First-principles data

Crystal	Symmetry	System	Theory	Remark	Activation energy of diffusion at a fixed vacancy concentration [eV]
Ti2AlC	P63/mmc	K diffusing by the vacancy mechanism, on Al's site, paired with a vacancy of Al	RPBE on r²SCAN geometries	the same calculation in r2SCAN missed its lab check; a structure wasn't relaxed in its final electronic state	0.47
RuTi	Pm-3m	Ir diffusing by the vacancy mechanism, on Ru's site, paired with a vacancy of Ru	r2SCAN	this method missed its lab check; an upper bound	4.75